Computed values

Crystal, Symmetry, Case, measured, Functional, Result
Pd₂Au, "Cmcm, orthorhombic", at 8 GPa, -, DFT-PBEsol, a-axis lattice constant 3.890 Å; b-axis lattice constant 11.66 Å; c-axis length 3.904 Å; calculated density 15.37 g cm⁻³; mean nearest-neighbour distance 2.737 Å
WMoS3Se, R3m, +1.5% biaxial strain in the (0001) plane, -, rev-vdW-DF2, a-axis lattice constant 3.253 Å; c-axis length 37.13 Å; calculated density 6.661 g cm⁻³; mean nearest-neighbour distance 2.447 Å; minimum first-shell distance around Mo 2.429 Å; longest Mo–X distance (X = first-shell neighbor) 2.430 Å
Cd₆SSe₅, "R3, rhombohedral", -, -, DFT-r2SCAN, a-axis lattice constant 7.465 Å; c-axis length 21.07 Å; calculated density 5.395 g cm⁻³; mean nearest-neighbour distance 2.610 Å
In3Cu5O4, Pm, at 4 GPa, -, DFT-PBEsol, a-axis lattice constant 5.161 Å; b-axis lattice constant 6.165 Å; c-axis length 5.565 Å; calculated density 7.169 g cm⁻³; mean nearest-neighbour distance 1.949 Å; minimum first-shell distance around O 1.820 Å
InGaAlP₃, "P3m1, trigonal", "P3m1 site ordering, fraction of unlike pairs = 33%", -, DFT-PBE, a-axis lattice constant 3.997 Å; c-axis length 19.63 Å; calculated density 3.723 g cm⁻³; mean nearest-neighbour distance 2.408 Å
AlB₅N₆, "Amm2, orthorhombic", at 1.5 GPa, -, PBE+D3(BJ), a-axis lattice constant 6.370 Å; b-axis lattice constant 2.584 Å; c-axis length 13.73 Å; calculated density 2.425 g cm⁻³; mean nearest-neighbour distance 1.472 Å; minimum first-shell distance around N 1.375 Å
Pd2Ni2SiGe3, Pm, -, -, DFT-PBE, a-axis lattice constant 5.646 Å; b-axis lattice constant 3.470 Å; c-axis length 6.051 Å; calculated density 8.071 g cm⁻³; mean nearest-neighbour distance 2.395 Å; interaxial angle β in the conventional cell 90.34 deg
body-centered cubic As, -, at 0.5 GPa, "As (gray arsenic (α), R-3m) at ambient pressure: density = 5.73 g/cm³", DFT-PBE, a-axis lattice constant 3.356 Å; calculated density 6.584 g cm⁻³; mean nearest-neighbour distance 2.906 Å; ⟨d⟩ from the As site to its 8 NNs 2.906 Å